Simulation summary

| compound | symmetry | system | theory | density of states within about 0.2 eV of the Fermi level [states/eV per atom] |
|---|---|---|---|---|
| Al4Co | Ccce | constrained to the PdAl4 lattice | LDA | 0.648 |
| Hg3MgSeTe3 | P4/mmm | - | SCAN | 0.417 |